Computed values

## bare W(110) slab, surface W atom (bonded to 10 W, and to I of the adsorbate; level with the adsorbate-free surface's top heavy atom; one of 2 alike) beside intact adsorbed EtI, adsorbate coverage of 0.88 per nm²
PBEsol ΔSCF on r²SCAN+rVV10 geometries results
remark: its lab check passed, but had no case like this; at best metastable, as a reacted form is lower
W 4f7/2 BE (vs. EF, one-point calibration to experiment): 31.22 eV
EB(W 4f7/2) − EB(substrate W 4f7/2): -0.18 eV

## OH-terminated 4H-SiC(0001) (one OH per surface Si atom), W atom (in F5W; bonded to 5 F, and to O of the surface) of the adsorbed product of the step O-H* + WF6 → O-WF5* + HF, adsorbate coverage of 1.02 per nm²
HSE06 ΔSCF on r²SCAN+rVV10 geometries results
remark: its lab check passed, but had no case like this; an idealized termination; its calibration, in a metal, may not carry over; the product may have lower forms; less sure, as electrons probably drifted into a level that the hole pulls down; functionals disagree widely; less sure for a transition metal in a compound
W 4f7/2 core ionization energy (relative to the vacuum level of the surface with no adsorbate, calibrated using one experimental peak): 42.43 eV